Calculated properties

## CaCu5 (F-43m)
optB86b-vdW results
ΔHf: -0.1 eV/atom